Crystal & Space group & Case & Theory & Remark & Substitution energy [eV] \\
\hline
CoNiSi$_4$ & R-3m, no. 166 & Ir replacing Ni (IrNi), site fraction 1/4 & r2SCAN & doubtful: it includes the strain energy of another functional's geometry & -0.14 \\
ordered AlAs$_{0.5}$P$_{0.5}$ & P-4m2, no. 115 & Te replacing P (TeP), site fraction 1/8 & r²SCAN+SOC & doubtful: it includes the strain energy of another functional's geometry & 1.70 \\
wurtzite boron nitride & - & C replacing N (CN), -0.75% biaxial strain in the (0001) plane, 1/18 doping & MACE-MPA-0 (machine-learned potential) & - & 3.12 \\
Zn$_2$HfO$_4$ & I4$_1$/amd, no. 141 & N replacing O (NO), site fraction 1/16 & PBEsol & - & 4.88 \\
ordered CdSe$_{0.75}$S$_{0.25}$ & P-43m, no. 215 & Br replacing S (BrS), site fraction 1/4 & PET-OMat-S (machine-learned potential) & - & -0.06 \\
Mo$_4$S$_4$Se$_3$Te & P3m1, no. 156 & In replacing Mo (InMo) (site 1 of 4), site fraction 1/12 & PBE+D3(BJ) & - & 3.56 \\
HfZrTi$_2$N$_4$ & P2/m, no. 10 & Na replacing Hf (NaHf), site fraction 1/4 & MACE-MPA-0 (machine-learned potential) & - & 2.26 \\
Y$_2$CoAgBi$_2$ & R3m, no. 160 & La replacing Y (LaY) (next to 1 Co), site fraction 1/8 & PET-OMAD-S (machine-learned potential) & - & -0.08 \\
indium(III) phosphide (InP) & I-4m2, no. 119 & Si replacing P (SiP), -1.5% biaxial strain in the (001) plane, 1/16 doping & PBE & doubtful & 1.68 \\
zincblende gallium(III) nitride & - & Si replacing Ga (SiGa), site fraction 1/16 & PET-OMat-S (machine-learned potential) & - & -1.14 \\
KBa2AsBr2 & Amm2 & Sr substituting for Ba, 1 in 8 & PW91 & doubtful: it includes the strain energy of another functional's geometry & 0.12 \\
Ca$_3$GeO & Imma, no. 74 & Bi replacing Ge (BiGe), site fraction 1/6 & PET-OMat-S (machine-learned potential) & - & -0.23 \\
Sb$_2$SeTe$_2$ & C2/m, no. 12 & Bi replacing Te (BiTe) (6-fold site), site fraction 1/12 & PBE+D3 & doubtful: it includes the strain energy of another functional's geometry & 1.00 \\
Ru$_5$Rh$_2$ & C2/m, no. 12 & Au replacing Rh (AuRh), site fraction 1/10 & PET-MAD-S 1.6 (machine-learned potential) & - & 0.76 \\
ordered Mg$_{0.5}$Zn$_{0.5}$O & Pmmm, no. 47 & Au replacing Mg (AuMg) (site 1 of 2), site fraction 1/12 & PET-OMat-S (machine-learned potential) & - & 7.40 \\
InAl4P3As2 & Imm2 & Ge substituting for Al (site 3 of 4), 1 in 12 & PBEsol & - & 1.81 \\